Computed values

* hydroxyl-covered (0001) facet of hexagonal-phase La2O3 (10.0 OH/nm²), loss peak (mostly the O-H stretch of hydrogen-bonded OH bonded to two La) in the infrared difference spectrum (after less before, reacting groups only, field normal to the surface, 20 cm-1 line width) of the step O-H* + MoO2Cl2 → O-MoO2Cl* + HCl, 1.2 nm² cell: r²SCAN+rVV10 (remark: not checked against measurements; one of several forms of this termination; the product may have lower forms) equivalent single-line IR intensity of the bleach (peak-height basis, per cell) 5.1 km/mol
* low-cristobalite SiO2(101) (single-silanol coverage: 4.9 nm⁻²), loss peak (mostly the O-H stretch of hydrogen-bonded OH bonded to Si; the higher in wavenumber of 2 such) in the infrared difference spectrum (after less before, reacting groups only, field normal to the surface, 20 cm-1 line width) of the step Hf-O-H* + SiH(NMe2)3 → Hf-O-SiH(NMe2)2* + HNMe2 (earlier: HfCl4 binds at O-H and loses Cl as HCl, then H2O replaces the grafted group's Cl with OH, releasing HCl (three times)), 1.6 nm² cell: r²SCAN+rVV10 (remark: not checked against measurements; the product may have lower forms) equivalent single-line IR intensity of the bleach (peak-height basis, per cell) 380 km/mol
* hydroxylated α-Al2O3(0001) (15.3 bridging OH/nm²), loss peak (mostly the O-H stretch of hydrogen-bonded OH bonded to two Al; the lower in wavenumber of 2 such) in the infrared difference spectrum (after less before, reacting groups only, field normal to the surface, 20 cm-1 line width) of the step O-H* + O-Hf(OH)3* → (O)2Hf(OH)2* + H2O (earlier: HfCl4 binds at O-H and loses Cl as HCl, then H2O replaces the grafted group's Cl with OH, releasing HCl (three times)), 1.4 nm² cell: r²SCAN+rVV10 (remark: not checked against measurements; the product may have lower forms) equivalent single-line IR intensity of the bleach (peak-height basis, per cell) 120 km/mol